Simulation summary

PbGa2NpBr8 (P2/m) was studied in r2SCAN+rVV10, where its electron effective mass m* equals 21.00 mₑ.

Au2 Ba1 La1 Zn2 (P-3m1) was studied in r2SCAN meta-GGA, where its barium 5p occupation number per atom equals 6.0, its centre of gravity of the occupied Ba 5p states with respect to the Fermi energy equals -14.07 eV, its lanthanum 5d occupation number per atom equals 2.6, its centre of gravity of the occupied La 5d states with respect to the Fermi energy equals -2.48 eV, its lanthanum 4f occupation number per atom equals 0.2 and its centre of gravity of the occupied La 4f states with respect to the Fermi energy equals -2.06 eV.

Within r2SCAN meta-GGA, Al1 Ge1 Mn1 (Cm) is found to have an average on-site plus induced spin moment μ_s per Mn of 2.43 Bohr magnetons.

Within r2SCAN+rVV10, Cu1 Rb1 S1 Te2 Zr1 (Cmcm) is found to have a solar-weighted absorptance of an optically thick sample of 67 %, a fraction of daylight transmitted by a 10-nm-thick film of 35 %, a hyperbolic spectral bandwidth Δ(ħω) of 0.00 eV and a mean imaginary part of the interband dielectric function from 800 to 2500 nm of 4.9.

Within r2SCAN+U+rVV10, Br1 Cl1 Mn1 (C2/m) is found to have an electron effective mass m* of 2.10 mₑ.

Within r2SCAN+rVV10, Ba6RhTe2I3 (C2/m) is found to have a product of resistivity and electron mean free path along the least favourable axis of 107 ×10⁻¹⁶ Ω m² and a transport spin polarization of 29 %.

Ca1 Ga4 Pd2 Sr1 (Amm2) was studied in r2SCAN meta-GGA, where its size of the Ca NMR quadrupolar coupling C_Q equals 2.61 MHz and its position of the highest-frequency peak in the calcium NQR spectrum equals 0.506 MHz.

Lu2ZrO5 (Cmcm) was studied in HSE06 hybrid DFT, where its calculated bandgap energy equals 5.80 eV.

Within r2SCAN+SOC, SrLaAgSeS2 (Cmcm) is found to have a valence-band split-off energy of 0.12 eV, a spin-orbit-induced spin splitting in the valence band of 0.00 meV, a spin-splitting coefficient α_VB of 0.00 eV Å, a conduction-band spin splitting Δ_c of 0.00 meV and a conduction-band spin-splitting constant α of 0.00 eV Å.

Ba4 Eu4 O15 Pt1 Zn3 (P6₃mc) was studied in HSE06 hybrid DFT, where its calculated min. direct gap equals 2.00 eV.

Br3 Sm1 Y1 (C2/m) was studied in HSE06 hybrid DFT (remark: 4f levels left out), where its calculated min. direct gap equals 1.21 eV.

Co2 Eu1 Ga3 (Cmcm) was studied in r2SCAN meta-GGA, where its unscreened plasma frequency equals 1.76 eV, its r.m.s. Fermi speed equals 1.73 ×10⁵ m/s, its product of electrical resistivity ρ and carrier mean free path λ equals 30.3 ×10⁻¹⁶ Ω m², its lowest plasma frequency ω_p equals 1.56 eV, its largest principal value of ω_p equals 2.05 eV and its product of bulk resistivity and mean free path (ρ_0λ) along the optimal axis equals 25.2 ×10⁻¹⁶ Ω m².

Sc2Ir2Zn (C2/c) was studied in r2SCAN meta-GGA, where its shortest Ir–Ir distance equals 2.51 Å, its Ir–Zn nearest-neighbor distance equals 2.54 Å and its Sc–Ir nearest-neighbor distance equals 2.70 Å.

Within r2SCAN meta-GGA, CsRbK2V2O7 (C2/m) is found to have an average QTAIM charge of Cs of 0.86 e, an average QTAIM charge of Rb of 0.87 e, an average QTAIM charge of K of 0.89 e, an average QTAIM charge of V of 2.22 e and an average QTAIM charge of O of -1.13 e.

Within r2SCAN meta-GGA, Bi3O5 (P-1) is found to have an elastic stiffness constant C11 of 120 GPa, an elastic stiffness constant C12 of 43.0 GPa, an elastic stiffness constant C13 of 39.8 GPa, an elastic stiffness constant C22 of 108 GPa, an elastic stiffness constant C23 of 77.8 GPa and an elastic stiffness constant C33 of 104 GPa.

InTe (Pm-3m) was studied in r2SCAN+rVV10, where its position of the reflectivity dip equals 540 nm and its R_min at the reflectivity dip equals 27 %.

F1 O4 Pb1 Tc1 (C2/m) was studied in r2SCAN+rVV10 shifted to the HSE06 gap, where its index of refraction along b at a wavelength of 589 nm equals 2.06, its n (λ = 589 nm, E at 28° to a) equals 2.07 and its RI at 589 nm (13° from the c axis) equals 2.12.

Within r2SCAN+U, CaCo2F6 (P-31m) is found to have a mean atoms-in-molecules (AIM) basin volume for Ca of 12.0 Å³, a mean atoms-in-molecules (AIM) basin volume for Co of 9.1 Å³ and a mean atoms-in-molecules (AIM) basin volume for F of 14.6 Å³.

Sb1 Te3 Y4 (I4/mmm) was studied in r2SCAN+rVV10, where its ε′(633 nm) equals 2.2 and its ε″(633 nm) equals 2.7.

Within r2SCAN meta-GGA, SrAg2Ge2 (I4/mmm) is found to have an elastic stiffness constant C11 of 122 GPa, an elastic stiffness constant C12 of 24.9 GPa, an elastic stiffness constant C13 of 53.6 GPa, an elastic stiffness constant C33 of 118 GPa, an elastic stiffness constant C44 of 40.6 GPa and an elastic stiffness constant C66 of 25.7 GPa.

Ba2 Cu4 Se6 U1 (P2₁/c) was studied in r2SCAN meta-GGA, where its E_form equals -1.25 eV per atom.

Within r2SCAN meta-GGA, Ag1 Al9 Sc2 (P4/mmm) is found to have an ε″ (interband, 0.5 eV) of 68, an ε″ (interband, 0.75 eV) of 50, an ε″ (interband, 1 eV) of 42, an ε″ (interband, 1.25 eV) of 45, an ε″ (interband, 1.5 eV) of 54 and an ε″ (interband, 2 eV) of 36.

Within r2SCAN meta-GGA, Ca2Ir12P7 (P-3) is found to have a bare conduction-electron plasma energy E_p of 2.28 eV, a lowest unscreened intraband plasma energy over electric-field directions of 2.09 eV, a ħω of the lowest plasmon of 21.79 eV, a solar-weighted absorptance of an optically thick sample of 50 %, a fraction of daylight transmitted by a 10-nm-thick film of 23 % and a hyperbolic spectral bandwidth Δ(ħω) of 0.00 eV.

Within r2SCAN+U, Al1 O8 Ti1 W2 (P-1) is found to have a Ti–O nearest-neighbor distance of 1.83 Å, a W–O nearest-neighbor distance of 1.84 Å and an Al–O nearest-neighbor distance of 1.85 Å.